Simulation summary

When Si₂H₆_ads + Br_ads → SiH₃SiH₂_ads + HBr_ads on the ScSi(010) surface (axes c < a < b) terminated by both Sc and Si is calculated with optB88-vdW//rev-vdW-DF2 (remark: not checked against measurements), the ΔE of reaction with adsorbates at infinite separation is 2.31 eV.

We ran rev-vdW-DF2 on CHNC(CH₃)NC* → CH₃C(N)NC* + CH* on Al/Ru-terminated RuAl(110) (remark: not checked against measurements) and found that its ΔE of reaction with adsorbates at infinite separation is -0.26 eV.